| Crystal | Space group | Functional | Result |
|---|---|---|---|
| SrCuF₅ (strontium copper fluoride) | C2/c | HSE | calculated band gap 3.48 eV |
| C₂₀H₂₈Ag₂N₄O₁₀S₂ | P1̄ | r2SCAN+rVV10 | gap slope with pressure -94.8 meV/GPa; calculated gap slope with log volume 1.43 eV; calculated least direct gap slope with log volume 1.89 eV; hydrostatic bulk modulus 15.1 GPa |